Calculated properties

Crystal & Functional & Shortest H–Ti bond length between adsorbate and surface [Å] & C–H bond length in the adsorbate [Å] & C–Si bond length in the adsorbate [Å] & max. Si-H bond length (adsorbate) [Å] \\
\hline
SiH3CH3* on Si-terminated TiSi2(021) (C49 phase, cell with a < c < b) & rev-vdW-DF2 & 1.95 & 1.10 & 1.87 & 1.53 \\